Nb_2 cluster on 1L-MoTe₂, best structure from the search, no reaction with the substrate by HSE06+D3(BJ)//r2SCAN+rVV10 (remark: the same calculation in r2SCAN+rVV10 missed its lab check; rests on an intact structure that is metastable against reacting with the surface; the flat form isn't level) => average adatom–adatom binding energy per atom of the cluster, isolated-adatom reference (positive = attractive) 0.66 eV, detachment energy of one atom to an isolated adatom 1.33 eV, per-atom atomisation energy of the adsorbed cluster into gas-phase atoms, leaving the clean slab 3.14 eV
cluster of 2 ruthenium atoms on hydroxylated monoclinic HfO₂(1̄11) with 2.3 terminal OH per nm² and 2.3 bridging OH per nm², best structure from the search, no reaction with the substrate by rev-vdW-DF2 (remark: the same calculation in r2SCAN+rVV10 missed its lab check; the intact adatom is only metastable; rests on an intact structure that is metastable against reacting with the surface) => average adatom–adatom binding energy per atom of the cluster, isolated-adatom reference (positive = attractive) 0.64 eV, detachment energy of one atom to an isolated adatom 1.28 eV
Bi_4/RuAl(110) (clean surface), best structure from the search, no reaction with the substrate by RPBE (remark: the same calculation in r2SCAN+rVV10 missed its lab check) => average adatom–adatom binding energy per atom of the cluster, isolated-adatom reference (positive = attractive) 0.06 eV, detachment energy of one atom to an isolated adatom 0.17 eV, per-atom atomisation energy of the adsorbed cluster into gas-phase atoms, leaving the clean slab 3.29 eV, ΔE of fission into supported clusters of size 2 and 2 0.16 eV
cluster of 2 Mo atoms on Si(100)-(2×1) whose dimers each bear one OH group and one H atom, with the OH groups confined to one side of the row, lowest-energy configuration found, surface reaction allowed by HSE06+D3(BJ)//r2SCAN+rVV10 (remark: the same calculation in r2SCAN+rVV10 missed its lab check; may include a change of the surface itself; an atom lies within the surface; the lowest form lies wholly beneath the top layer; it reacts with the surface, and a lower structure may well be missing) => average adatom–adatom binding energy per atom of the cluster, isolated-adatom reference (positive = attractive) 0.12 eV, per-atom atomisation energy of the adsorbed cluster into gas-phase atoms, leaving the clean slab 3.76 eV
a 2-atom Nb cluster on α-cristobalite SiO2(101) with 4.9 single silanols per nm², lowest form found, unreacted with the surface by rev-vdW-DF2 (remark: the same calculation in r2SCAN+rVV10 missed its lab check; rests on an intact structure that is metastable against reacting with the surface) => average adatom–adatom binding energy per atom of the cluster, isolated-adatom reference (positive = attractive) 2.20 eV, detachment energy of one atom to an isolated adatom 4.40 eV, formation energy per atom with respect to bulk metal 4.11 eV
a 4-atom Bi cluster on monolayer WS2, lowest form found, unreacted with the surface by r2SCAN+rVV10 (remark: this method missed its lab check) => average adatom–adatom binding energy per atom of the cluster, isolated-adatom reference (positive = attractive) 1.85 eV, detachment energy of one atom to an isolated adatom 3.17 eV, per-atom atomisation energy of the adsorbed cluster into gas-phase atoms, leaving the clean slab 2.13 eV, ΔE of fission into supported clusters of size 2 and 2 3.26 eV
supported Ag_2 cluster on NH₂- and NH-covered β-Si₃N₄(101̄0) (4.5 and 4.5 per nm², respectively), best structure from the search, no reaction with the substrate by rev-vdW-DF2 (remark: the same calculation in r2SCAN+rVV10 missed its lab check; may include a change of the surface itself) => average adatom–adatom binding energy per atom of the cluster, isolated-adatom reference (positive = attractive) 1.09 eV, detachment energy of one atom to an isolated adatom 2.18 eV, formation energy per atom with respect to bulk metal 1.13 eV, per-atom atomisation energy of the adsorbed cluster into gas-phase atoms, leaving the clean slab 1.63 eV
In 2-mer on clean Ge(100) reconstructed p(2×2) with buckled dimers, best structure from the search, no reaction with the substrate by DFT-PBEsol (remark: the same calculation in r2SCAN+rVV10 missed its lab check; may include a change of the surface itself) => average adatom–adatom binding energy per atom of the cluster, isolated-adatom reference (positive = attractive) 0.24 eV, detachment energy of one atom to an isolated adatom 0.48 eV, per-atom atomisation energy of the adsorbed cluster into gas-phase atoms, leaving the clean slab 2.82 eV
manganese cluster containing 6 atoms, supported on molybdenum(110), best structure from the search, no reaction with the substrate by DFT-PBEsol (remark: the same calculation in r2SCAN+rVV10 missed its lab check) => average adatom–adatom binding energy per atom of the cluster, isolated-adatom reference (positive = attractive) 0.44 eV, detachment energy of one atom to an isolated adatom 0.66 eV, per-atom atomisation energy of the adsorbed cluster into gas-phase atoms, leaving the clean slab 4.14 eV, ΔE of fission into supported clusters of size 4 and 2 0.80 eV, ΔE of fission into supported clusters of size 3 and 3 0.87 eV
Bi_2 cluster on the clean W-terminated WC(0001) surface, best structure from the search, no reaction with the substrate by RPBE (remark: the same calculation in r2SCAN+rVV10 missed its lab check) => average adatom–adatom binding energy per atom of the cluster, isolated-adatom reference (positive = attractive) -0.04 eV, detachment energy of one atom to an isolated adatom -0.07 eV, per-atom atomisation energy of the adsorbed cluster into gas-phase atoms, leaving the clean slab 3.45 eV
Fe_6 cluster on 1L-MoSe₂, best structure from the search, no reaction with the substrate by DFT-PBEsol (remark: the same calculation in r2SCAN+rVV10 missed its lab check; rests on an intact structure that is metastable against reacting with the surface) => average adatom–adatom binding energy per atom of the cluster, isolated-adatom reference (positive = attractive) 1.20 eV, detachment energy of one atom to an isolated adatom 2.41 eV, formation energy per atom with respect to bulk metal 2.06 eV, per-atom atomisation energy of the adsorbed cluster into gas-phase atoms, leaving the clean slab 3.60 eV, ΔE of fission into supported clusters of size 4 and 2 3.20 eV, ΔE of fission into supported clusters of size 3 and 3 3.65 eV
adsorbed Mg5 cluster on the basal plane of monolayer 1T-PtSe₂, best structure from the search, no reaction with the substrate by r2SCAN+rVV10 (remark: this method missed its lab check; rests on an intact structure that is metastable against reacting with the surface; the flat form isn't level) => average adatom–adatom binding energy per atom of the cluster, isolated-adatom reference (positive = attractive) 0.25 eV, detachment energy of one atom to an isolated adatom 0.36 eV, formation energy per atom with respect to bulk metal 0.58 eV, per-atom atomisation energy of the adsorbed cluster into gas-phase atoms, leaving the clean slab 1.24 eV, ΔE of fission into supported clusters of size 3 and 2 0.95 eV
Pt_2/InP(110) (clean surface), lowest-energy configuration found, surface reaction allowed by r2SCAN+rVV10 (remark: this method missed its lab check; an atom lies within the surface; may include a change of the surface itself; it reacts with the surface, and a lower structure may well be missing) => average adatom–adatom binding energy per atom of the cluster, isolated-adatom reference (positive = attractive) 0.12 eV
W_4 on clean monoclinic WO₃(001), best structure from the search, no reaction with the substrate by HSE06+D3(BJ)//r2SCAN+rVV10 (remark: the same calculation in r2SCAN+rVV10 missed its lab check; may include a change of the surface itself; an atom lies within the surface; rests on an intact structure that is metastable against reacting with the surface; the program warned about an electronic state) => average adatom–adatom binding energy per atom of the cluster, isolated-adatom reference (positive = attractive) -0.28 eV, per-atom atomisation energy of the adsorbed cluster into gas-phase atoms, leaving the clean slab 5.51 eV
niobium cluster containing 3 atoms, supported on aluminum(111), best structure from the search, no reaction with the substrate by r2SCAN+rVV10 (remark: this method missed its lab check) => average adatom–adatom binding energy per atom of the cluster, isolated-adatom reference (positive = attractive) 1.41 eV, detachment energy of one atom to an isolated adatom 2.13 eV, formation energy per atom with respect to bulk metal 1.70 eV, per-atom atomisation energy of the adsorbed cluster into gas-phase atoms, leaving the clean slab 5.06 eV
In_6 on clean rutile TiO₂(110), best structure from the search, no reaction with the substrate by rev-vdW-DF2 (remark: the same calculation in r2SCAN+rVV10 missed its lab check; a larger cell may hold a lower, longer shape; a cluster fell apart in this method; depends on the slab's thickness; the flat form isn't level) => average adatom–adatom binding energy per atom of the cluster, isolated-adatom reference (positive = attractive) -0.53 eV, detachment energy of one atom to an isolated adatom -0.85 eV, per-atom atomisation energy of the adsorbed cluster into gas-phase atoms, leaving the clean slab 2.15 eV
zinc cluster containing 6 atoms, supported on copper(100), best structure from the search, no reaction with the substrate by RPBE (remark: the same calculation in r2SCAN+rVV10 missed its lab check; a larger cell may hold a lower, longer shape) => average adatom–adatom binding energy per atom of the cluster, isolated-adatom reference (positive = attractive) 0.07 eV, detachment energy of one atom to an isolated adatom 0.06 eV, formation energy per atom with respect to bulk metal -0.17 eV, per-atom atomisation energy of the adsorbed cluster into gas-phase atoms, leaving the clean slab 0.91 eV, ΔE of fission into supported clusters of size 4 and 2 0.10 eV, ΔE of fission into supported clusters of size 3 and 3 0.07 eV
Mn_5 on clean β-Mo₂N(001), best structure from the search, no reaction with the substrate by RPBE (remark: the same calculation in r2SCAN+rVV10 missed its lab check; rests on an intact structure that is metastable against reacting with the surface) => average adatom–adatom binding energy per atom of the cluster, isolated-adatom reference (positive = attractive) 0.41 eV, detachment energy of one atom to an isolated adatom 0.75 eV, per-atom atomisation energy of the adsorbed cluster into gas-phase atoms, leaving the clean slab 2.67 eV, ΔE of fission into supported clusters of size 3 and 2 1.11 eV
Nb_6 cluster adsorbed on a freestanding MoS₂ monolayer with a top-side S vacancy concentration of 1/16, best structure from the search, no reaction with the substrate by DFT-PBEsol (remark: the same calculation in r2SCAN+rVV10 missed its lab check; each separated part has a vacancy of its own; rests on an intact structure that is metastable against reacting with the surface) => average adatom–adatom binding energy per atom of the cluster, isolated-adatom reference (positive = attractive) -0.22 eV, detachment energy of one atom to an isolated adatom 0.51 eV, ΔE of fission into supported clusters of size 4 and 2 0.34 eV, ΔE of fission into supported clusters of size 3 and 3 1.55 eV
Mg_2/W₂N(001), tetragonal β-Mo₂N prototype, unterminated, best structure from the search, no reaction with the substrate by RPBE (remark: the same calculation in r2SCAN+rVV10 missed its lab check; the surface is metastable, as it has a lower form) => average adatom–adatom binding energy per atom of the cluster, isolated-adatom reference (positive = attractive) 0.12 eV, detachment energy of one atom to an isolated adatom 0.25 eV, formation energy per atom with respect to bulk metal -0.22 eV, per-atom atomisation energy of the adsorbed cluster into gas-phase atoms, leaving the clean slab 1.56 eV
Zn_4/MgO(100) (clean surface), best structure from the search, no reaction with the substrate by r2SCAN+rVV10 (remark: this method missed its lab check) => average adatom–adatom binding energy per atom of the cluster, isolated-adatom reference (positive = attractive) 0.32 eV, detachment energy of one atom to an isolated adatom 0.70 eV, formation energy per atom with respect to bulk metal 1.07 eV, per-atom atomisation energy of the adsorbed cluster into gas-phase atoms, leaving the clean slab 0.61 eV, ΔE of fission into supported clusters of size 2 and 2 1.07 eV
manganese cluster containing 5 atoms, supported on platinum(111), best structure from the search, no reaction with the substrate by r2SCAN+rVV10 (remark: this method missed its lab check; the program warned about an electronic state) => average adatom–adatom binding energy per atom of the cluster, isolated-adatom reference (positive = attractive) -0.10 eV, detachment energy of one atom to an isolated adatom -0.10 eV, per-atom atomisation energy of the adsorbed cluster into gas-phase atoms, leaving the clean slab 4.17 eV, ΔE of fission into supported clusters of size 3 and 2 -0.13 eV
Pd_5/RuO₂(110) (clean surface), best structure from the search, no reaction with the substrate by DFT-PBEsol (remark: the same calculation in r2SCAN+rVV10 missed its lab check; the slab's magnetism may be an artefact) => average adatom–adatom binding energy per atom of the cluster, isolated-adatom reference (positive = attractive) 0.95 eV, detachment energy of one atom to an isolated adatom 1.45 eV, formation energy per atom with respect to bulk metal 0.99 eV, per-atom atomisation energy of the adsorbed cluster into gas-phase atoms, leaving the clean slab 3.45 eV, ΔE of fission into supported clusters of size 3 and 2 2.28 eV
adsorbed Sb2 cluster on the basal plane of monolayer 1T-HfS₂, best structure from the search, no reaction with the substrate by r2SCAN+rVV10 (remark: this method missed its lab check) => average adatom–adatom binding energy per atom of the cluster, isolated-adatom reference (positive = attractive) 1.10 eV, detachment energy of one atom to an isolated adatom 2.20 eV, per-atom atomisation energy of the adsorbed cluster into gas-phase atoms, leaving the clean slab 1.58 eV